Computed values

DFT-LDA predicts that the (100) surface of tetragonal IrRh3 (space group #139) (thickness t = 7.6 Å) (remark: doubtful: it includes the strain energy of another functional's geometry) has a surface energy γ of 3.21 J/m^2.